First-principles data

With r²SCAN, we obtain for a slab model of the (0001) surface of Ir4Co (approximately 11 Å thick, {111} in cubic notation, with platinum replacing the outermost iridium) a density of states within about 0.2 eV of the Fermi level of 1.221 states/eV per atom, a spin polarisation near the Fermi level of 7.45 % and a largest spin moment on one atom of 1.799 μB. Calculations on triclinic Ba2Ru3O10 (P-1, No. 2) with r²SCAN+D3(BJ) yield a density of states within about 0.4 eV of the Fermi level of 0.559 states/eV per atom. Calculations on a slab model of the (101) surface of W2Cr (t_film ≈ 12 Å, surface ∥ parent {310}_cubic) with HSE06 yield a work function of 3.69 eV. With MS-PBEl, we obtain for rhenium replacing tungsten (Re_W) (next to 8 Al and 4 Cu) in tetragonal W4CoCuAl10 (P4/mmm, No. 123) (dopant: Re, 25%) a density of states within about 0.4 eV of the Fermi level of 0.346 states/eV per atom, a spin polarisation near the Fermi level of -13.26 %, a net spin moment of the cell of 2.248 μB and a largest spin moment on one atom of 1.565 μB. Calculations on CdSnBi2 (I-42d) with r²SCAN+rVV10 yield a density of states within about 0.4 eV of the Fermi level of 0.141 states/eV per atom. With r²SCAN, we obtain for orthorhombic Ta4Ga2C(100) (Pbam, No. 55) (d_slab = 7.2 Å) a density of states within about 0.2 eV of the Fermi level of 0.576 states/eV per atom. With r²SCAN-L, we obtain for tin replacing antimony (Sn_Sb) in monoclinic In7As5Sb2 (C2/m, No. 12) (on 1 of 4 sublattice sites) (remark: doubtful: it includes the strain energy of another functional's geometry) a substitution energy of 0.29 eV. With MACE-MPA-0 (machine-learned potential), we obtain for trigonal CaGeSeO6 (P312, No. 149) a volume of 12.1 Å³ per atom. With PET-MAD-S 1.6 (machine-learned potential), we obtain for the (100) surface of Pd4Ge (Cmmm) (6.0 Å film) a surface energy of 1.38 J/m². With OFR2, we obtain for Cr2GaC (R3m) (remark: doubtful: it includes the strain energy of another functional's geometry) an energy of formation of -0.12 eV per atom. Calculations on a neutral Ta-on-Hf antisite in a sheet of Hf2TaSe6 (36-atom cell) with PBEsol yield a density of states within about 0.4 eV of the Fermi level of 0.344 states/eV per atom. With r²SCAN, we obtain for the (110) surface of Fr2RbLuF6 (Fm-3m) (13.6 Å film) an ionization potential of 6.44 eV. With r²SCAN, we obtain for a neutral O interstitial in Sn3Si4C3 (P1) (30-atom cell) a largest shift of a host atom of 0.450 Å. Calculations on trigonal Cu2SnP2 (P-3m1, No. 164) with PBEsol yield a bulk modulus of 96 GPa. With MS-PBEl, we obtain for manganese replacing iridium (Mn_Ir) in cubic NaMgIrH6 (F-43m, No. 216) (on 1 of 4 sublattice sites) a substitution energy of 2.68 eV. Calculations on monoclinic HfVO4(010) (P2/c, No. 13) (d_slab = 5.1 Å) with r²SCAN yield an electron affinity of 5.05 eV. With LDA, we obtain for tellurium replacing boron (Te_B) in tetragonal Ni2B (I4/mcm, No. 140) (on 1 of 8 sublattice sites) (remark: doubtful: it includes the strain energy of another functional's geometry) a substitution energy of 4.07 eV. Calculations on Bi substituting for Cu (site 2 of 2) in Cu3SbSe4 (I-42m) (1 in 24) with PBEsol yield a density of states within about 0.4 eV of the Fermi level of 0.406 states/eV per atom. With LDA, we obtain for a neutral Cl vacancy (site 1 of 2) in Ag2PbSnCl6 (R3) (30-atom cell, from the pure elements) (remark: doubtful: it includes the strain energy of another functional's geometry) a defect formation energy of 3.35 eV. Calculations on a neutral Hf vacancy (site 1 of 4) in Hf4Zr2C3N3 (Pmm2) (24-atom cell, from the pure elements) with HSE06 (remark: doubtful: it includes the strain energy of another functional's geometry) yield a defect formation energy of 6.62 eV. Calculations on monoclinic Sn2Ge2SeTe3 (Cm, No. 8) with HSE06 yield an onset of strong absorption (10 per μm) of 0.778 eV, a reflectance at 589 nm of 76.45 %, a refractive index at 589 nm of 4.329, an extinction coefficient at 589 nm of 6.719, a refractive index at 193 nm of 1.128 and an extinction coefficient at 193 nm of 2.108. With TPSS, we obtain for chromium replacing tantalum (Cr_Ta) in cubic KTaO3 (Pm-3m, No. 221) (dopant: Cr, 12.5%) a net spin moment of the cell of 1 μB and a largest spin moment on one atom of 0.917 μB. Calculations on hafnium replacing zirconium (Hf_Zr) in a sheet of ZrSe2I2 (dopant: Hf, 25%) with HSE12s yield a calculated widest gap near the Fermi level of 2.172 eV and a calculated gap between filled and empty levels of 2.172 eV. Calculations on indium replacing silicon (In_Si) (next to 6 Pd and 3 Sc) in orthorhombic ScHfPd4Si2 (Amm2, No. 38) (on 1 of 8 sublattice sites) with PET-OMat-S (machine-learned potential) yield a substitution energy of 1.25 eV.